DFT results

Task: estimate the PBEsol+DMFT result for W₂Ti₂C₃ in #166.
Answer: maximum long-time d-shell magnetic moment in the paramagnetic phase 0.112 μB, largest equal-time local magnetic moment of any d shell 1.569 μB and mass enhancement m*/m 1.089